DFT results

crystal & symmetry & system & method & remark & electron effective mass [m_0] \\
\hline
monoclinic YLuTa₂O₈ & P2, #3 & +2.4% biaxial strain in the (010) plane, other dimensions held & DFT (PBEsol) & - & 1.90 \\
orthorhombic GeSi₃ & Pmm2, #25 & at 3 GPa & DFT (PBEsol) & doubtful: the gap is so narrow that the bands may be inverted & 0.32 \\
monoclinic WSSe & Cm, #8 & -0.8% biaxial strain in the (100) plane & PBE+D3(BJ) & doubtful & 0.45 \\
In2Ga3P5 & R3m & -2.25% biaxial strain in the (0001) plane & DFT (PBEsol) & - & 0.09 \\
monoclinic GaY₂BN₄ & Cm, #8 & - & DFT (PBE) & - & 0.35 \\
monoclinic ZrTi₃O₈ & Cm, #8 & -3% biaxial strain in the (010) plane & DFT (PBEsol) & - & 0.61 \\
trigonal W₃MoSe₆Te₂ & P3m1, #156 & - & PBE+D3(BJ) & - & 0.53 \\
monoclinic Sn₄Se₅S₃ & Cm, #8 & -1% uniaxial strain along [100] & PBE+D3 & - & 0.31 \\
tetragonal CsLaAu₄O₈ & I4̄, #82 & - & SCAN & - & 1.47 \\
trigonal Mg₂Cd₃Zn₃O₈ & P3m1, #156 & +2.4% uniaxial strain along [0001] & DFT (PBEsol) & doubtful: the gap is so narrow that the bands may be inverted & 0.12 \\
rhombohedral bismuth ferrite & - & +3.6% biaxial strain in the (0001) plane & mBJ & - & 3.89 \\
KScZr2O6 & P4/mmm & - & DFT (PBEsol) & doubtful & 0.79 \\
monoclinic In₂Al₃NP₄ & Cm, #8 & - & DFT (PBEsol) & - & 0.16 \\
In2GaP3 & Imm2 & -0.75% uniaxial strain along [100] & PBE+SOC & - & 0.09 \\
WMo3S3Te5 & Pm & at 2 GPa & DFT-LDA & - & 0.55 \\
tetragonal lithium lanthanum tungstate & I4̄, #82 & - & mBJ & doubtful & 3.62 \\